First-principles data

hybrid DFT (HSE06) gives Li substituting for Ag (site 2 of 2) in AuAg2GeSe4 in I-4 (1 in 8) an energy of substitution of -1.74 eV.
DFT (r2SCAN) gives the Rb₂HOCl (010) surface in P2₁/m (4.4 Å film) an IP of 4.75 eV.
r²SCAN-L gives neutral interstitial O in Pt₂Pd₉Ag intermetallic in P4/mmm (24-atom cell) a DOS within ~0.4 eV of E_F of 1.399 states/eV per atom.
DFT-PBEsol predicts that YNi4ZnSn2 in R-3m has a mean atomic volume of 15.5 A^3/atom.
rVV10 gives SbP₅ in P2₁/m (remark: doubtful: it includes the strain energy of another functional's geometry) an E_form of 0.08 eV/atom.
DFT-PBEsol gives the magnesium nickel oxide Mg₂NiO₃ in P3̄m1 a maximum local spin moment of 1.554 μB.
DFT (LDA) gives the (112̄0) facet of AgRu intermetallic in R3̄m (5.4 Å film) a DOS within ~0.2 eV of E_F of 1.516 states/eV per atom.
hybrid DFT (HSE06) predicts that an Ag atom occupying a Rh lattice site (site 1 of 2) in La₈Rh₅Co intermetallic in I4̄ (1 in 10) has an energy of substitution of 1.32 eV.